amorphous InGaZnO4 (cooled at 270 K/ps), O atom (bonded to 1 In, 1 Ga and 1 Zn; 3.64 Å from the defect) at interstitial H (charge +1; as a hydroxyl; nearest metals Ga at 2.4 Å, In at 2.6 Å, In at 2.8 Å, Zn at 2.9 Å and Ga at 3.1 Å)
functional: DFT-r2SCAN
remark: such values missed their lab check; a learned potential made the glass
¹⁷O quadrupolar coupling constant C_Q: 5.26 MHz
EFG asymmetry parameter η: 0.13